First-principles data

According to r2SCAN meta-GGA, Zr3C2 in C2/m has a cell volume per atom of 15.7 Å^3/atom.

At the MACE-MPA-0 (machine-learned potential) level, FePd$_2$Cu intermetallic in P4/mmm (+1.5% uniaxial strain parallel to [001]) shows a cell volume per atom of 13.9 Å^3/atom.

According to DFT (PBEsol), ordered In$_{0.25}$Al$_{0.25}$Ga$_{0.5}$Sb in Amm2 has a cell volume per atom of 30.2 Å^3/atom.

At the HSE06 hybrid DFT level, sodium zinc arsenide (NaZnAs) in P-6m2 shows a cell volume per atom of 23.0 Å^3/atom.